DFT results

* CuAsO₄ (C2/c), Vac_{Cu}⁰ center, 36-atom host supercell: HSE06 mean outward relaxation of the nearest neighbours around the defect -0.166 Å, maximum atomic displacement in the host lattice 0.544 Å